With DFT (r2SCAN), we obtain for Ca replacing Ga neighboring the Be interstitial in GaN (gallium nitride) (charge +1, C1 but nearly Cs symmetry, local vibrational mode: the highest of 9 found about its light atoms, mainly a stretch of N-Be) (remark: further local modes may be missing) an isotopic shift in harmonic frequency on replacing ¹⁴N with ¹⁵N at a site 1.59 Å from the defect's Be of -9.4 cm⁻¹.